Computed values

crystal	functional	shortest distance to an Al atom at the most stable adsorption site [Å]	vertical distance above the outermost atom of the clean surface, at the minimum-energy site [Å]	q_Bader at the most stable adsorption site [e]	abs(μ_spin) on the adatom (Hirshfeld, lowest site) [μB]	energy in the hcp hollow less that in the fcc hollow [eV]
single Mn atom adsorbed on the Al(111) surface at a biaxial tensile strain of 1.5%	r²SCAN+rVV10	2.62	1.99	-0.12	4.72	-0.035